DFT results

r²SCAN+rVV10 run on C9H6Br3F6N3O4S2 (P-1) finished: mean Bader charge (F) = -0.67 e
r2SCAN meta-GGA run on Mn2Al13 (P-1) finished: largest spin moment within a sphere = 2.23 μB